{"formula": "GaGe₂SbTe₆", "sg": "P-31c, trigonal", "xc": "AMSET without the carriers' screening of phonons (r2SCAN's bands fitted to HSE06's, with spin-orbit coupling)", "conductivity with 10¹⁹ holes per cm³ at 600 K by AMSET [S/cm]": 17, "mobility with 10¹⁹ holes per cm³ at 600 K by AMSET [cm²/(V s)]": 11}